Computed values

Calculations on BaSO4 [Pnma] (at 300 K) with DFT (r2SCAN) yield a lattice contribution to the thermal conductivity parallel to a of 1.2 W m-1 K-1, a lattice contribution to the b-axis thermal conductivity of 1.1 W m-1 K-1 and a κ_lat (c axis) of 0.98 W m-1 K-1. As measured, BaSO4 (Pnma) has a thermal conductivity of 1.33 W/(m K) (barite, polycrystal, 298 K). Calculations on Li3V2(HPO4)2(PO4)2 [P1, No. 1] with r2SCAN+U shifted to the HSE06 gap yield an α_dir(589 nm) of 7.9 per μm. Calculations on 1L-HfS2/1L-BiClTe with r2SCAN+rVV10 with HSE06 band edges yield a conduction-band edge of the top layer above that of the bottom layer of -0.295 eV. With r2SCAN + SOC, we obtain for MnPd9Bi2 intermetallic [P4/mmm, No. 123] a magnetic anisotropy constant K of -0.094 MJ/m³ and an anisotropy energy E_ani of -0.12 meV per magnetic atom. Calculations on the calcium tantalum oxide CaTa4O11 [P6_322, No. 182] with DFT (r2SCAN) yield a valence-band Fröhlich constant of 4.07 and a hole-polaron binding energy Eb of 347 meV. With HSE06 + SOC, we obtain for Ag3SbS4 [Pmn2_1, No. 31] a ni(600 K) of 2.4e+14 cm⁻³. With r2SCAN+rVV10, we obtain for the 193Ir Mössbauer spectrum of Tb7IrBr12 [R-3] an Ir quadrupole splitting of -0.11 mm/s, a zz component of the Ir electric-field-gradient tensor in its principal axis system of -0.74 ×10²¹ V/m² and an asymmetry parameter of the electric field gradient at Ir of 0.00. Calculations on the lanthanum cobalt tin antimonide LaCo2SnSb [P4/nmm, No. 129] with r2SCAN + SOC yield a local orbital moment on La for spin quantisation along the a axis of -0.008 Bohr magnetons.